First-principles data

1. adsorbed Ir atom on fcc-Ir(100), ideal cut: r²SCAN + transition-state theory with r²SCAN vibrations (remark: this method missed its lab check; uses lower magnetic states in which it wasn't relaxed) log10 of the defect's own diffusion coefficient in cm²/s at 300 °C -7.3, log10 of the surface mass-transport diffusivity δD in cm³/s at 100 °C -26.4, log10 of the surface mass-transport diffusivity δD in cm³/s at 300 °C -20.6, log10 of the surface mass-transport diffusivity δD in cm³/s at 400 °C -19.0
2. 2H-MoS2, P at an interstitial site (P_i): HSE (remark: a lower state may be missing; this method missed its lab check) highest stable charge 0.00 e, lowest stable charge -1 e
3. the gas-phase dissociation Mg(iPr)Cl → MgCl + iPr: r²SCAN-D4//ωB97X-D3(BJ) (remark: not checked against measurements) bond dissociation energy at 0 K 1.83 eV
4. reaction CH* → C* + H* on Mo/N-terminated β-Mo2N(001): r²SCAN+rVV10//rev-vdW-DF2 (remark: not checked against measurements) reaction energy (each species adsorbed separately) -0.20 eV
5. Hf0.5Zr0.5O2:Al (Pca2₁, 6.25% cation-site substitution, 1.56% of O sites vacant for charge balance), (111) film at 0% biaxial strain, one quasi-random Hf15Zr15Al2O63 cell, lowest unconstrained path found for polarization reversal in 32 formula units: GGA-PBEsol (remark: not checked against measurements; the saddle is unconfirmed) switching barrier 24.4 meV per formula unit
6. reaction CH* → C* + H* on Si-terminated HfSi(210) (axes b < c < a): rev-vdW-DF2 (remark: not checked against measurements; the surface itself rearranges) reaction energy (each species adsorbed separately) 0.98 eV
7. 4H-SiC (space group P6_3mc, no. 186), Fe at the Si position (FeSi), 4H polytype, charge -2, spin 2, on the hexagonal site of Si, about Cs symmetry, nucleus: C with 3 Si at 1.81 to 1.82 Å and 1 Fe at 2.05 Å, 2.05 Å from the atom with the most spin: r²SCAN on HSE06 geometries (remark: sensitive to the k-mesh; in a test radical the isotropic part was over 25% off the all-electron value) isotropic ¹³C hyperfine coupling a 0.87 MHz, axial ¹³C hyperfine coupling b (A∥ = a + 2b) 1.68 MHz
8. La in place of Hf at the 180° domain wall on (100) in polar orthorhombic (Pca21) HfO2, with the tetragonal pattern reversed and the polar layers in register, charge -1, defect at (0, 0, 0) of the non-polar parent's cell, one defect per 51 Å² of wall, wall moving with oxygen crossing the cation plane: HSE06 on r²SCAN+rVV10 geometries (remark: not checked against measurements) barrier for the same area of wall without the defect 0.097 eV
9. orthorhombic Hf0.75Zr0.25O2 (space group Pbca, antipolar), stress-free, one quasi-random Hf24Zr8O64 cell: r²SCAN calculated band gap 4.60 eV
10. CH3C(C)C(CH3)CO* + O* → CH2C(C)C(CH3)CO* + OH* on Ru(10-15): harmonic transition-state theory on r²SCAN+rVV10//rev-vdW-DF2 (remark: the same calculation in rev-vdW-DF2 missed its lab check on barriers) log10 of the forward rate constant in s⁻¹ (200 °C, per site at unit coverages) 0.3, log10 of the forward rate constant in s⁻¹ (300 °C, per site at unit coverages) 2.4, log10 of the forward rate constant in s⁻¹ (400 °C, per site at unit coverages) 3.9, log10 of the backward rate constant in s⁻¹ (300 °C, per site at unit coverages) 0.6
11. In-Ga-Zn oxide (amorphous, 1:4:1 metal atomic ratio), O atom (bonded to 1 In and 2 Ga; 3.06 Å from the defect) at an O vacancy holding one H (charge +1; as H on metal; the missing O was bonded to 3 Ga; nearest metals Ga at 1.8 Å, Ga at 2.0 Å, Ga at 2.2 Å, Ga at 3.1 Å and Zn at 3.1 Å): r²SCAN (remark: not checked against measurements; a learned potential made the glass; without the cell's charged background, about 0.2 eV higher per unit of positive charge; with the core hole its sign may differ) initial-state O 1s binding-energy shift (relative to its element's mean in the defect-free film) 0.16 eV, initial-state O 1s binding-energy shift (relative to the same atom without the defect) 0.18 eV
12. the reaction CH2CC* → CHCC* + H* on Si-terminated NbSi2(10-12): rev-vdW-DF2 (remark: this method missed its lab check) activation barrier from the adsorbed reactant 0.82 eV
13. a shorted capacitor of tetragonal (P4mm) PbTiO3 (001) between Pt(001) electrodes, 17 cation planes thick, ending in PbO, at -2% biaxial strain, fcc Pt strained to fit the film, abrupt single-domain model: r²SCAN+rVV10 (remark: this method missed its lab check; includes any change in the interface's bonding) change in the electron barrier on polarization switching (pointing away from the electrode minus toward it) 0.66 eV, change in the electron barrier on polarization switching (pointing away from the electrode minus toward it, scaled to a thick film) 0.69 eV, effective screening length 0.028 Å
14. cleavage of the Ge–O bond in GeH3-OH by aqueous HF2⁻, 3 further explicit waters, etchant at 1 mol/L, associative path: DLPNO-CCSD(T)/CBS//B3LYP-D4 plus ωB97M-V/SMD solvation (remark: this method missed its lab check; rough, as its top isn't a saddle) Gibbs energy barrier at 25 °C (largest rise from the reactants or any minimum reached first) 57.8 kJ/mol, log10 of the Eyring rate per bond in s⁻¹ (25 °C, 1 mol/L of etchant) 2.7
15. gas-phase reaction Al(CH3CH(CH3)O)(CH3)2 + Si(NH2)(OSiH3)3 → Al(CH3)2(NH2) + Si(OSiH3)3(OCH(CH3)2), second reactant: a molecular model of an amino group on oxide; surface modeled: silicon oxynitride: transition-state theory with Eckart tunneling on r²SCAN-D4//ωB97X-D3(BJ) (remark: not checked against measurements; overstated, as the saddle lies below the reactants) log10 of the rate constant in cm³ molecule⁻¹ s⁻¹ (100 °C, high-pressure limit) -10.2, log10 of the rate constant in cm³ molecule⁻¹ s⁻¹ (200 °C, high-pressure limit) -10.4, log10 of the rate constant in cm³ molecule⁻¹ s⁻¹ (300 °C, high-pressure limit) -11.2, log10 of the rate constant in cm³ molecule⁻¹ s⁻¹ (400 °C, high-pressure limit) -12.2
16. splitting of Si(OH)F2-OH at its Si-O bond by HF with water as the solvent, 3 further explicit waters, etchant at 1 mol/L, associative path: ωB97M-V/SMD//B3LYP-D4 (remark: this method missed its lab check) electronic energy of the reactant complex relative to the separated reactants -36.4 kJ/mol, electronic energy of the first transition state relative to the separated reactants (Si-F forms and H transfer) -21.5 kJ/mol, electronic energy of the first intermediate relative to the separated reactants (adduct) -60.6 kJ/mol, electronic energy of the second transition state relative to the separated reactants (H transfer) -44.8 kJ/mol, electronic energy of the second intermediate relative to the separated reactants (adduct) -50.9 kJ/mol, electronic energy of the product complex relative to the separated reactants -55.7 kJ/mol
17. intermediate in the aqueous cleavage of the Si-O bond of Si(OH)-O at a corner of the cage Si4O6, whose other corners bear H (a cluster model of SiO2) by HF, 3 further explicit waters, etchant at 1 mol/L, associative path; at this point: adduct: B3LYP-D4/C-PCM Si-O distance (bond to the leaving group) 1.695 Å, Si-F distance (new bond) 1.714 Å, angle between the new bond and the bond to the leaving group 90 degrees
18. a-InGaZnO4 (cooling rate 3 K/ps), O atom (bonded to 2 In, 1 Ga and 1 Zn at 1.85 to 2.38 Å), defect-free, quenched sample 2: LAK on r²SCAN geometries (remark: such values missed their lab check; a learned potential made the glass; the sign means little, as η is near 1) quadrupole coupling C_Q of ¹⁷O -2.61 MHz
19. TiN(100) (clean surface), inhibitor layer of pentanenitrile (bound by BuCN → C5H8N* + ½ H2), 1.78 nm² cell: optB88-vdW//r²SCAN+rVV10 (remark: r2SCAN+rVV10 missed its lab check on layers' densities and losses) saturation coverage (until sites run out or further molecules gain over 0.5 eV less than the first) 2.8 molecules per nm²
20. Si(100)-(2×1), with one H on each dimer atom, etch step F2(g) → F (on a further Si and a further Si) + F (on the site's neighbour Si), with the surface's Si-Si parted (the first reaction of F2 near the Si-Si back bond of (*Si)2(*SiH)SiH; biaxially strained by +2%), 1.23 nm² cell: r²SCAN+rVV10 (remark: this method missed its lab check on barriers; another bond may react more easily; no saddle was found) activation barrier (from the start of the path) 0.00 eV
21. gaseous SiF2(OSiH3)⁻, singlet, anion of: difluoro(siloxo)silicon: ωB97X-D3(BJ) shortest Si-F distance (center to ligand) 1.679 Å, longest Si-F distance (center to ligand) 1.690 Å, Si-O distance (center to ligand) 1.733 Å, F-Si-F angle (at the central atom) 96 degrees, smallest F-Si-O angle (at the central atom) 96 degrees, largest F-Si-O angle (at the central atom) 97 degrees
22. corundum (Al2O3), oxygen divacancy (VO–VO), charge +1, spin 1/2, about Ci symmetry, nucleus: O with 4 Al at 1.84 to 1.98 Å, 1.84 Å from the atom with the most spin, mean of 2 alike: HSE net p spin on the atom (in its PAW sphere) 0.009 electrons
23. the gas-phase dissociative electron attachment e⁻ + C2F4 → CF2⁻ + CF2, parent molecule: tetrafluoroethylene: r²SCAN-D4//ωB97X-D3(BJ) (remark: not checked against measurements) thermochemical threshold energy at 0 K 2.76 eV
24. gas-phase reaction SnMe3(OiPr) → SnHMe3 + Me2CO: PBE0-D3(BJ) magnitude of the transition state's imaginary frequency 542 cm-1, C-H distance in the transition state (breaking bond) 1.409 Å, Sn-O distance in the transition state (breaking bond) 2.416 Å, Sn-H distance in the transition state (forming bond) 1.899 Å